{"compound": "SnSbSe2Cl", "space_group": "Pnma, #62", "method": "r2SCAN+rVV10", "shear modulus [GPa]": 9, "Young's modulus E [GPa]": 24}
{"compound": "Li4MnNbW2O12", "space_group": "P1", "method": "r²SCAN", "shear modulus [GPa]": 76, "Young's modulus E [GPa]": 188}
{"compound": "Mo5W11", "space_group": "Pm, #6", "method": "r²SCAN", "shear modulus [GPa]": 152, "Young's modulus E [GPa]": 391}
{"compound": "Al2Ga4O9", "space_group": "P-3c1, #165", "method": "r²SCAN", "shear modulus [GPa]": 119, "Young's modulus E [GPa]": 308}
{"compound": "PbGeTeO6", "space_group": "P312", "method": "r2SCAN+rVV10", "shear modulus [GPa]": 54, "Young's modulus E [GPa]": 142}
{"compound": "Al3Y2", "space_group": "Fdd2, #43", "method": "r²SCAN", "shear modulus [GPa]": 47, "Young's modulus E [GPa]": 116}
{"compound": "MnAs4", "space_group": "C2/m, #12", "method": "r²SCAN", "shear modulus [GPa]": 29, "Young's modulus E [GPa]": 69}
{"compound": "Ti6ON2", "space_group": "P-31m, #162", "method": "r²SCAN", "shear modulus [GPa]": 104, "Young's modulus E [GPa]": 265}
{"compound": "TbSeBr", "space_group": "Pmmn", "method": "r2SCAN+rVV10", "shear modulus [GPa]": 17, "Young's modulus E [GPa]": 42}
{"compound": "BeIr5Mg2B2", "space_group": "P4/mbm, #127", "method": "r²SCAN", "shear modulus [GPa]": 115, "Young's modulus E [GPa]": 297}
{"compound": "BaZnF4 (barium zinc fluoride)", "space_group": "Cmc21, #36", "method": "r²SCAN", "shear modulus [GPa]": 27, "Young's modulus E [GPa]": 72}
{"compound": "WLu2O6", "space_group": "P2/c, #13", "method": "r²SCAN", "shear modulus [GPa]": 85, "Young's modulus E [GPa]": 221}
{"compound": "BaC2O2N4·3H2O", "space_group": "P21/c, #14", "method": "r2SCAN+rVV10", "shear modulus [GPa]": 12, "Young's modulus E [GPa]": 32}
{"compound": "NbNi2Se3", "space_group": "P21/m", "method": "r2SCAN+rVV10", "shear modulus [GPa]": 22, "Young's modulus E [GPa]": 57}
{"compound": "CaH (calcium monohydride)", "space_group": "P4/nmm, #129", "method": "r2SCAN+rVV10", "shear modulus [GPa]": 18, "Young's modulus E [GPa]": 44}
{"compound": "Ba(SCN)2 (barium thiocyanate)", "space_group": "C2/c, #15", "method": "r2SCAN+rVV10", "shear modulus [GPa]": 10, "Young's modulus E [GPa]": 26}
{"compound": "NiZrGe2", "space_group": "Pbam, #55", "method": "r²SCAN", "shear modulus [GPa]": 80, "Young's modulus E [GPa]": 203}
{"compound": "Al2CoMn", "space_group": "P4/mmm, #123", "method": "r²SCAN", "shear modulus [GPa]": 100, "Young's modulus E [GPa]": 235}
{"compound": "B33 HfPt", "space_group": "Cmcm", "method": "r2SCAN+rVV10", "shear modulus [GPa]": 65, "Young's modulus E [GPa]": 175}
{"compound": "RbNiAsO4", "space_group": "R-3", "method": "r2SCAN+U", "shear modulus [GPa]": 27, "Young's modulus E [GPa]": 71}
{"compound": "Hg2I3Br", "space_group": "Cm", "method": "r2SCAN+rVV10", "shear modulus [GPa]": 6, "Young's modulus E [GPa]": 14}
{"compound": "Ag2CdSiSe2S2", "space_group": "Pc", "method": "r²SCAN", "shear modulus [GPa]": 15, "Young's modulus E [GPa]": 42}
{"compound": "dolomite CaMg(CO3)2", "space_group": "R-3", "method": "r²SCAN", "shear modulus [GPa]": 48, "Young's modulus E [GPa]": 123, "measured": "shear modulus = 45.72 GPa (trigonal, 298 K, Hill average from measured single-crystal stiffnesses, ultrasonic pulse), Young's modulus = 116.6 GPa (dolomite)"}
{"compound": "Mo2Zn3O9", "space_group": "P21/m, #11", "method": "r2SCAN+rVV10", "shear modulus [GPa]": 26, "Young's modulus E [GPa]": 68}